DFT results

[PET-OMat-S (machine-learned potential)] Mg₅AgIn₄ in P4/mmm, tetragonal: elastic stiffness coefficient c44 = 12.51 GPa, VRH Poisson's ratio = 0.357, longitudinal sound velocity vl (polycrystalline) = 3.537 km s⁻¹, transverse elastic wave velocity in the polycrystal = 1.668 km s⁻¹, Debye temperature from elastic constants = 198.0 K
[DFT-PBEsol] Sc2AlN3 in I4/mmm: elastic stiffness coefficient c44 = 183.2 GPa, VRH Poisson's ratio = 0.195, longitudinal sound velocity vl (polycrystalline) = 10.17 km s⁻¹, transverse elastic wave velocity in the polycrystal = 6.262 km s⁻¹, Debye temperature from elastic constants = 944.1 K
[DFT-PBEsol] B2 SmRh: elastic stiffness coefficient c44 = 20.50 GPa, maximum site-projected spin moment = 5.434 μB, VRH Poisson's ratio = 0.429, longitudinal sound velocity vl (polycrystalline) = 3.307 km s⁻¹, transverse elastic wave velocity in the polycrystal = 1.163 km s⁻¹, Debye temperature from elastic constants = 145.1 K
[EAM (force field)] PtCo₃ in Fmmm, orthorhombic: elastic stiffness coefficient c44 = 89.54 GPa, VRH Poisson's ratio = 0.373, longitudinal sound velocity vl (polycrystalline) = 4.536 km s⁻¹, transverse elastic wave velocity in the polycrystal = 2.041 km s⁻¹, Debye temperature from elastic constants = 300.4 K
[PET-OMAD-S (machine-learned potential)] Zr₆InC in R3̄, rhombohedral: elastic stiffness coefficient c44 = 49.11 GPa, VRH Poisson's ratio = 0.292, longitudinal sound velocity vl (polycrystalline) = 4.949 km s⁻¹, transverse elastic wave velocity in the polycrystal = 2.683 km s⁻¹, Debye temperature from elastic constants = 327.0 K
[PET-OMat-S (machine-learned potential)] Y4AsTe3 in I4/mmm: elastic stiffness coefficient c44 = 13.56 GPa, VRH Poisson's ratio = 0.309, longitudinal sound velocity vl (polycrystalline) = 4.039 km s⁻¹, transverse elastic wave velocity in the polycrystal = 2.122 km s⁻¹, Debye temperature from elastic constants = 231.6 K
[PET-OMat-S+D3(BJ) (machine-learned potential)] GaAl₄As₂Sb₃ in I4̄m2, tetragonal: elastic stiffness coefficient c44 = 41.12 GPa, VRH Poisson's ratio = 0.273, HV (empirical estimate) = 4.787 GPa, longitudinal sound velocity vl (polycrystalline) = 4.838 km s⁻¹, transverse elastic wave velocity in the polycrystal = 2.704 km s⁻¹, Debye temperature from elastic constants = 300.5 K
[PET-OMat-S (machine-learned potential)] SrNi2Sb2 in P4/nmm: elastic stiffness coefficient c44 = 2.06 GPa, VRH Poisson's ratio = 0.426
[EAM (force field)] Fe₃Co₄ in I4/mmm, tetragonal: elastic stiffness coefficient c44 = 130.6 GPa, VRH Poisson's ratio = 0.344, longitudinal sound velocity vl (polycrystalline) = 5.750 km s⁻¹, transverse elastic wave velocity in the polycrystal = 2.807 km s⁻¹, Debye temperature from elastic constants = 418.0 K
[MACE-MPA-0 (machine-learned potential)] SnNi₂Se₃ in P3̄m1, trigonal: elastic stiffness coefficient c44 = 29.36 GPa, VRH Poisson's ratio = 0.303, longitudinal sound velocity vl (polycrystalline) = 3.570 km s⁻¹, transverse elastic wave velocity in the polycrystal = 1.899 km s⁻¹, Debye temperature from elastic constants = 234.9 K
[PET-MAD-S 1.6 (machine-learned potential)] Y₂ScN₃ in P3̄m1, trigonal: elastic stiffness coefficient c44 = 130.2 GPa, VRH Poisson's ratio = 0.181, longitudinal sound velocity vl (polycrystalline) = 7.769 km s⁻¹, transverse elastic wave velocity in the polycrystal = 4.851 km s⁻¹, Debye temperature from elastic constants = 666.7 K
[DFT-PBEsol] Mg3Y3Cu2Ga in P-62m: elastic stiffness coefficient c44 = 49.45 GPa, VRH Poisson's ratio = 0.314, longitudinal sound velocity vl (polycrystalline) = 4.622 km s⁻¹, transverse elastic wave velocity in the polycrystal = 2.407 km s⁻¹, Debye temperature from elastic constants = 289.6 K